Calculated properties

GaN (gallium nitride), Ni_Ga center, q = -1, spin state 2S = 2 by DFT-HSE06 (remark: from a small supercell, whose images affect the defect strongly) => distance from Ni to N (the 2 nearest N) 2.00 Å, stretching force constant between Ni and N (the 2 nearest N) 6.4 eV/Å², distance from Ni to N (the 3rd nearest N) 2.02 Å, stretching force constant between Ni and N (the 3rd nearest N) 4.4 eV/Å², distance from Ni to N (the 4th nearest N) 2.02 Å, stretching force constant between Ni and N (the 4th nearest N) 5.8 eV/Å²